DFT results

La4PtAg2In in R-3m by DFT (r2SCAN) => Drude plasma frequency 3.44 eV, root-mean-square Fermi velocity 4.32 ×10⁵ m/s, interconnect figure of merit ρλ 19.0 ×10⁻¹⁶ Ω m², ħω_p,min 3.13 eV, largest principal plasma frequency 3.58 eV, resistivity × MFP along the best axis 17.4 ×10⁻¹⁶ Ω m²
BiRhGeO$_6$ in P$\bar{3}$1c, #163 by DFT (r2SCAN) => Drude plasma frequency 0.33 eV, root-mean-square Fermi velocity 0.71 ×10⁵ m/s, interconnect figure of merit ρλ 351 ×10⁻¹⁶ Ω m², ħω_p,min 0.17 eV, largest principal plasma frequency 0.38 eV, resistivity × MFP along the best axis 258 ×10⁻¹⁶ Ω m²